We ran r2SCAN+rVV10 on PdBa4P (space group P2/m, monoclinic) and found that its mean Bader effective charge Q_B of Ba is 0.87 e, its mean Bader effective charge Q_B of Pd is -1.59 e and its mean Bader effective charge Q_B of P is -1.89 e. When LuGdO3 (space group Pnma, orthorhombic) is calculated with r²SCAN, the mean Bader effective charge Q_B of Gd is 2.12 e, the mean Bader effective charge Q_B of Lu is 2.16 e and the mean Bader effective charge Q_B of O is -1.43 e. When Ga2Y5Sb2 (space group Cmce, orthorhombic) is calculated with r2SCAN+rVV10, the mean Bader effective charge Q_B of Y is 1.57 e, the mean Bader effective charge Q_B of Ga is -2.04 e and the mean Bader effective charge Q_B of Sb is -1.89 e. When CrInTeO6 (space group P-31c, trigonal) is calculated with r2SCAN+U, the mean Bader effective charge Q_B of In is 2.08 e, the mean Bader effective charge Q_B of Cr is 1.89 e, the mean Bader effective charge Q_B of Te is 3.44 e and the mean Bader effective charge Q_B of O is -1.24 e. When Ga4AuLa (space group P21/m, monoclinic) is calculated with r²SCAN, the mean Bader effective charge Q_B of La is 1.42 e, the mean Bader effective charge Q_B of Au is -1.24 e and the mean Bader effective charge Q_B of Ga is -0.05 e. When YBa3Se4 (space group Cmmm, orthorhombic) is calculated with r2SCAN+rVV10, the mean Bader effective charge Q_B of Ba is 1.34 e, the mean Bader effective charge Q_B of Y is 1.90 e and the mean Bader effective charge Q_B of Se is -1.48 e. We ran r2SCAN+rVV10 on C20H20AsF6O4S8 (space group P-1, triclinic) and found that its mean Bader effective charge Q_B of C is 0.09 e, its mean Bader effective charge Q_B of H is 0.07 e, its mean Bader effective charge Q_B of As is 3.26 e, its mean Bader effective charge Q_B of O is -1.12 e, its mean Bader effective charge Q_B of S is 0.29 e and its mean Bader effective charge Q_B of F is -0.71 e. When BaCa5 (space group P4/mmm) is calculated with r²SCAN, the mean Bader effective charge Q_B of Ba is 0.53 e and the mean Bader effective charge Q_B of Ca is -0.11 e. We ran r²SCAN on ordered NaGa0.5Al0.5O2 (space group I-4, tetragonal) and found that its mean Bader effective charge Q_B of Na is 0.87 e, its mean Bader effective charge Q_B of Ga is 1.91 e, its mean Bader effective charge Q_B of Al is 2.55 e and its mean Bader effective charge Q_B of O is -1.55 e. When CuPt2SrSi2 (space group P-3m1, trigonal) is calculated with r²SCAN, the mean Bader effective charge Q_B of Sr is 1.44 e, the mean Bader effective charge Q_B of Pt is -1.74 e, the mean Bader effective charge Q_B of Cu is 0.31 e and the mean Bader effective charge Q_B of Si is 0.87 e. When Y2Ba2O5 (space group C2/m, monoclinic) is calculated with r²SCAN, the mean Bader effective charge Q_B of Ba is 1.49 e, the mean Bader effective charge Q_B of Y is 2.18 e and the mean Bader effective charge Q_B of O is -1.47 e. When Sn2Pd2NbSc (space group Pmn21, orthorhombic) is calculated with r²SCAN, the mean Bader effective charge Q_B of Sc is 1.61 e, the mean Bader effective charge Q_B of Nb is 1.29 e, the mean Bader effective charge Q_B of Pd is -1.37 e and the mean Bader effective charge Q_B of Sn is -0.08 e.